Simulation summary

Calculations on a Zn atom (neighbours O at 1.91, 1.92 and 1.95 Å; H at 1.77 Å; nearest metal Zn at 2.90 Å; 1.69 Å from the defect) at an O vacancy holding one H (charge -1; as H on metal; the missing O was bonded to 1 In and 3 Zn; nearest metals Zn at 1.7 Å, In at 2.0 Å, Zn at 2.3 Å, Zn at 3.1 Å and Zn at 3.2 Å) in low-density amorphous InGaZnO₄ (4.75 g/cm³) with LAK ΔSCF on r²SCAN geometries (remark: not checked against measurements; a learned potential made the glass; it may ionize in a larger cell; metals trap two of the electrons, and in HSE06 such forms are almost never as stable as charge +1; without the cell's charged background, about 0.2 eV higher per unit of positive charge) yield a core-level Zn 2p binding-energy shift (relative to its element's mean in the defect-free film) of 0.09 eV.